First-principles data

Compound, Symmetry, Theory, Result, measured
Cd1 Cu1 I6 Rb1, "P2, monoclinic", "an independent-particle absorption spectrum (r2SCAN+rVV10, shifted to HSE06's gap)", refractive-index anisotropy at 589 nm 0.789; theoretical absorption onset offset E_onset − Eg 0.05 eV, -
Hg1 In2 S2, "P3̄m1, trigonal", "an independent-particle absorption spectrum (r2SCAN+rVV10, shifted to HSE06's gap)", refractive-index anisotropy at 589 nm 0.133; n at 589 nm 3.28; theoretical absorption onset offset E_onset − Eg 0.37 eV, -
C2 K2 Ni1, "P3̄m1, trigonal", "an independent-particle absorption spectrum (r2SCAN+rVV10, shifted to HSE06's gap)", refractive-index anisotropy at 589 nm 1.323; n at 589 nm 2.62; theoretical absorption onset offset E_onset − Eg 0.02 eV, -
B1 F4 Sb1 Zn2, "Pna2₁, orthorhombic", "an independent-particle absorption spectrum (r2SCAN+rVV10, shifted to HSE06's gap)", refractive-index anisotropy at 589 nm 0.155; n at 589 nm 2.17; theoretical absorption onset offset E_onset − Eg 0.18 eV, -
Na4 S4 Ti1, "Pnma, orthorhombic", "an independent-particle absorption spectrum (r2SCAN+rVV10, shifted to HSE06's gap)", refractive-index anisotropy at 589 nm 0.048; n at 589 nm 2.17; theoretical absorption onset offset E_onset − Eg 0.06 eV, -
Br1 Cl2 Pt1, "C2/m, monoclinic", "an independent-particle absorption spectrum (r2SCAN+rVV10, shifted to HSE06's gap)", refractive-index anisotropy at 589 nm 0.450; n at 589 nm 3.23; theoretical absorption onset offset E_onset − Eg 0.52 eV, -
CsGaSe2-mC16, C2/c, "an independent-particle absorption spectrum (r2SCAN+rVV10, shifted to HSE06's gap)", refractive-index anisotropy at 589 nm 0.151; n at 589 nm 2.22; theoretical absorption onset offset E_onset − Eg 0.21 eV, -
Cd1 O3 Ti1, "Pnma, orthorhombic", "an independent-particle absorption spectrum (r2SCAN, shifted to HSE06's gap)", refractive-index anisotropy at 589 nm 0.021; n at 589 nm 2.47; theoretical absorption onset offset E_onset − Eg 0.21 eV, -
Hg3SnF6, P21/c, "an independent-particle absorption spectrum (r2SCAN, shifted to HSE06's gap)", refractive-index anisotropy at 589 nm 0.763; n at 589 nm 2.06; theoretical absorption onset offset E_onset − Eg 0.10 eV, -
3R-GaSe, -, "an independent-particle absorption spectrum (r2SCAN+rVV10, shifted to HSE06's gap)", refractive-index anisotropy at 589 nm 0.025; n at 589 nm 2.90; theoretical absorption onset offset E_onset − Eg 0.25 eV, "GaSe (phase not stated): size of the birefringence 0.373 (single crystal, negative uniaxial), refractive index 2.75 (single crystal, at 1547 nm)"
Na2CuAs, Cmcm, "an independent-particle absorption spectrum (r2SCAN+rVV10, shifted to HSE06's gap)", refractive-index anisotropy at 589 nm 1.704; theoretical absorption onset offset E_onset − Eg 0.34 eV, -
N7 P4 Rb1, "Pnma, orthorhombic", "an independent-particle absorption spectrum (r2SCAN, shifted to HSE06's gap)", refractive-index anisotropy at 589 nm 0.040; n at 589 nm 1.98; theoretical absorption onset offset E_onset − Eg 0.26 eV, -
Tc2O7, Pbca, "an independent-particle absorption spectrum (r2SCAN+rVV10, shifted to HSE06's gap)", refractive-index anisotropy at 589 nm 0.120; n at 589 nm 2.31; theoretical absorption onset offset E_onset − Eg 0.01 eV, -
Cu1 I2 Sb1 Sr2, "R3m, rhombohedral", "an independent-particle absorption spectrum (r2SCAN+rVV10, shifted to HSE06's gap)", refractive-index anisotropy at 589 nm 0.820; n at 589 nm 2.99; theoretical absorption onset offset E_onset − Eg 0.87 eV, -
Ag2 F4 O1 Ti1, "Pnma, orthorhombic", "an independent-particle absorption spectrum (r2SCAN+rVV10, shifted to HSE06's gap)", refractive-index anisotropy at 589 nm 0.117; n at 589 nm 1.93; theoretical absorption onset offset E_onset − Eg 0.10 eV, -
Li2ZnGeS4, Pmn21, "an independent-particle absorption spectrum (r2SCAN, shifted to HSE06's gap)", refractive-index anisotropy at 589 nm 0.038; n at 589 nm 2.24; theoretical absorption onset offset E_onset − Eg 0.12 eV, -
As1 B3 Se6, "R3̄, rhombohedral", "an independent-particle absorption spectrum (r2SCAN, shifted to HSE06's gap)", refractive-index anisotropy at 589 nm 0.341; n at 589 nm 2.25; theoretical absorption onset offset E_onset − Eg 0.15 eV, -
NbBrCl3, C2/m, "an independent-particle absorption spectrum (r2SCAN+rVV10, shifted to HSE06's gap)", refractive-index anisotropy at 589 nm 0.502; n at 589 nm 2.48; theoretical absorption onset offset E_onset − Eg 0.59 eV, -
Al2 Sr1 Te4, "I422, tetragonal", "an independent-particle absorption spectrum (r2SCAN, shifted to HSE06's gap)", refractive-index anisotropy at 589 nm 0.248; n at 589 nm 2.77; theoretical absorption onset offset E_onset − Eg 0.91 eV, -
delafossite CuScO2, R-3m, "an independent-particle absorption spectrum (r2SCAN, shifted to HSE06's gap)", refractive-index anisotropy at 589 nm 0.201; n at 589 nm 2.30; theoretical absorption onset offset E_onset − Eg 0.05 eV, -
Ba2 Ca1 Mo1 O6, "Fm3̄m, cubic", "an independent-particle absorption spectrum (r2SCAN, shifted to HSE06's gap)", refractive-index anisotropy at 589 nm 0.000; n at 589 nm 2.22; theoretical absorption onset offset E_onset − Eg 0.41 eV, -
As1 Li1 Mo1 O6, "Pna2₁, orthorhombic", "an independent-particle absorption spectrum (r2SCAN, shifted to HSE06's gap)", refractive-index anisotropy at 589 nm 0.126; n at 589 nm 1.92; theoretical absorption onset offset E_onset − Eg 0.15 eV, -
B2 Lu2 Na2 O10 Te1, "P2₁/c, monoclinic", "an independent-particle absorption spectrum (r2SCAN, shifted to HSE06's gap)", refractive-index anisotropy at 589 nm 0.016; n at 589 nm 1.80; theoretical absorption onset offset E_onset − Eg 0.45 eV, -
Ba2 Hf1 O6 Sn1, "Fm3̄m, cubic", "an independent-particle absorption spectrum (r2SCAN, shifted to HSE06's gap)", refractive-index anisotropy at 589 nm 0.000; n at 589 nm 2.02; theoretical absorption onset offset E_onset − Eg 0.38 eV, -
NbSbO4, Pna21, "an independent-particle absorption spectrum (r2SCAN, shifted to HSE06's gap)", refractive-index anisotropy at 589 nm 0.044; n at 589 nm 2.41; theoretical absorption onset offset E_onset − Eg 0.10 eV, "refractive index 2.4588 (stibiocolumbite, single crystal, at 589 nm, greatest principal value)"
Zn3Mo4S8Cl6, P312, "an independent-particle absorption spectrum (r2SCAN+rVV10, shifted to HSE06's gap)", refractive-index anisotropy at 589 nm 0.981; n at 589 nm 3.14; theoretical absorption onset offset E_onset − Eg 0.00 eV, -
N2 Na1 Ta1, "R3̄m, rhombohedral", "an independent-particle absorption spectrum (r2SCAN+rVV10, shifted to HSE06's gap)", refractive-index anisotropy at 589 nm 0.761; n at 589 nm 2.97; theoretical absorption onset offset E_onset − Eg 0.69 eV, -
Cs2 N12 Sr1, "Cmcm, orthorhombic", "an independent-particle absorption spectrum (r2SCAN, shifted to HSE06's gap)", refractive-index anisotropy at 589 nm 0.434; n at 589 nm 1.83; theoretical absorption onset offset E_onset − Eg 0.13 eV, -
Ba1 Hg1 O2, "R3̄m, rhombohedral", "an independent-particle absorption spectrum (r2SCAN, shifted to HSE06's gap)", refractive-index anisotropy at 589 nm 0.331; n at 589 nm 1.93; theoretical absorption onset offset E_onset − Eg 0.11 eV, -
B1 Ca1 Cu1 O3, "P2₁/m, monoclinic", "an independent-particle absorption spectrum (r2SCAN+rVV10, shifted to HSE06's gap)", refractive-index anisotropy at 589 nm 0.328; n at 589 nm 2.03; theoretical absorption onset offset E_onset − Eg 0.46 eV, -
Sr3LaSbTe3, P4/mmm, "an independent-particle absorption spectrum (r2SCAN+rVV10, shifted to HSE06's gap)", refractive-index anisotropy at 589 nm 0.096; n at 589 nm 3.07; theoretical absorption onset offset E_onset − Eg 0.01 eV, -
SrCa2Mg6N6, P-31m, "an independent-particle absorption spectrum (r2SCAN, shifted to HSE06's gap)", refractive-index anisotropy at 589 nm 0.096; n at 589 nm 2.33; theoretical absorption onset offset E_onset − Eg 0.04 eV, -